According to DFT (r2SCAN), ScTa5C6 (space group C2/m) has an electric field gradient V_zz at Sc of -0.26 ×10²¹ V/m², an asymmetry parameter η of the Sc EFG tensor of 0.15, an absolute value of the nuclear quadrupole coupling constant of scandium of 1.41 MHz and a Sc NQR frequency ν_NQR (highest line) of 0.301 MHz.

According to DFT (r2SCAN), cubic RhIrZnAl (space group F-43m) has a calculated band gap E_g of 0.0 eV.